DFT results

(110) facet of RuAl, Al/Ru-terminated, with adsorbed CH3C, 1.01 nm² surface supercell by r²SCAN+rVV10//rev-vdW-DF2 (remark: not checked against measurements; a forced packing, past saturation; lies above a mixture of thinner and denser layers in rev-vdW-DF2; the slab's lower magnetic state isn't used) → adsorbate formation energy averaged over the layer, 10.9 nm⁻², with chemical potentials set by CH4(g) and H2(g) 2.33 eV
adsorbed layer of CN on Al-terminated NiAl(100), 1.0 nm² surface supercell by RPBE//rev-vdW-DF2 (remark: not checked against measurements) → ΔEf per adsorbate at θ = 1.0 nm⁻² (ref. CH4(g), NH3(g), H2(g)) 2.19 eV, ΔEf per adsorbate at θ = 3.0 nm⁻² (ref. CH4(g), NH3(g), H2(g)) 2.31 eV, ΔEf per adsorbate at θ = 4.0 nm⁻² (ref. CH4(g), NH3(g), H2(g)) 2.28 eV, ΔEf per adsorbate at θ = 6.0 nm⁻² (ref. CH4(g), NH3(g), H2(g)) 2.35 eV, ΔEf per adsorbate at θ = 7.0 nm⁻² (ref. CH4(g), NH3(g), H2(g)) 2.39 eV, ΔEf per adsorbate at θ = 8.0 nm⁻² (ref. CH4(g), NH3(g), H2(g)) 2.51 eV
an adlayer of dmap on Al-terminated Ni2Al3(10-11), 1.93 nm² cell, dmap: 1-dimethylamino-2-propoxide by rev-vdW-DF2 (remark: not checked against measurements; a forced packing, past saturation) → adlayer formation energy per adsorbate at 4.7 nm⁻², from CH4(g), H2O(g), NH3(g) and H2(g) 3.37 eV